First-principles data

Within revPBE, the (11-20) surface of Rb4PtPdC4 (space group P-3m1) (8.0 Å film) is found to have an electron affinity χ of 1.02 eV.

Hf-site vanadium (next to 1 C and 2 N) in Hf4CN (space group Cmmm) (V doping level: 25%) was studied in BLYP, where its electronic density of states near the Fermi level (within about 0.4 eV) equals 0.580 states/eV per atom.

an InGaAlAs3(010) slab (space group Imm2) (8.3 Å thick) was studied in HSE06@PBE, where its electron affinity χ equals 3.67 eV.

ordered W0.75Mo0.25 (space group Cmmm) was studied in DFT (PBEsol) (remark: doubtful), where its electronic density of states near the Fermi level (within about 0.4 eV) equals 0.520 states/eV per atom.